First-principles data

At the HSE06 on r2SCAN+rVV10 geometries level, a free-standing (110) slab of tetragonal (P42/nmc) HfO2 with 6 cation layers (reference cell for hkl: 3.6 × 3.6 × 5.2 Å, adsorbate loading per face: 2 NH3 per 26 Å²) (remark: not checked against measurements; the lowest empty level may be a vacuum state; the film left that phase as it relaxed, and what it became depends on the search; the phase may yet survive in DFT; sensitive to the arrangement of H; the k-mesh can miss a band edge) shows a mean of the top- and bottom-surface EAs of 0.63 eV and a theoretical energy gap (counting any surface states) of 3.84 eV.
According to r2SCAN+rVV10, a free-standing (112) film of 16 cation layers cut from tetragonal (P42/nmc) ZrO2 (indexed on a 3.6 × 3.6 × 5.2 Å cell, bare) (remark: not checked against measurements; the k-mesh can miss a band edge) has a bulk-referenced electron affinity (average of the two surfaces) of 2.47 eV.
At the HSE06 on r2SCAN+rVV10 geometries level, a freestanding (010)-oriented monoclinic Hf0.5Zr0.5O2 (P21/c) thin film with a thickness of 3 cation layers (Hf/Zr/Hf/Zr plane sequence, bare faces) (remark: not checked against measurements; it may have no barrier to the lower form; only metastable; the k-mesh can miss a band edge) shows a bulk-referenced EA on the higher-vacuum-level side of the slab of 3.24 eV and an electron affinity (EA) based on the bulk conduction band edge, on the side where the vacuum level is lower of 2.90 eV.